Calculated properties

r2SCAN+rVV10 run on Cu3 La1 Te3 (R-3) finished: n-type DOS effective mass = 1.6 m₀, effective DOS N_c (T = 300 K) = 4.9e+19 per cm³, CB1–CB2 separation = 0.24 eV, hole eff. mass = 0.44 m₀, hole DOS effective mass = 0.83 m₀, effective valence band density of states (300 K) = 1.9e+19 per cm³
r²SCAN run on Eu1 F1 H1 O1 (C2/m) finished: n-type DOS effective mass = 0.85 m₀, effective DOS N_c (T = 300 K) = 2e+19 per cm³, E(next same-spin CB) − E(lowest CB) = 1.74 eV, ΔE from CBM to opposite-spin CBM = 0.02 eV, hole DOS effective mass = 38 m₀, effective valence band density of states (300 K) = 6e+21 per cm³
r²SCAN run on Mg2ZrS4 (P4122) finished: n-type DOS effective mass = 0.78 m₀, effective DOS N_c (T = 300 K) = 1.7e+19 per cm³, CB1–CB2 separation = 0.40 eV, hole eff. mass = 1.5 m₀, hole DOS effective mass = 3.4 m₀, effective valence band density of states (300 K) = 1.6e+20 per cm³
r²SCAN run on Al10 O16 Zn1 (R3m) finished: n-type DOS effective mass = 0.41 m₀, effective DOS N_c (T = 300 K) = 6.6e+18 per cm³, CB1–CB2 separation = 2.09 eV, hole eff. mass = 7.4 m₀, hole DOS effective mass = 13 m₀, effective valence band density of states (300 K) = 1.2e+21 per cm³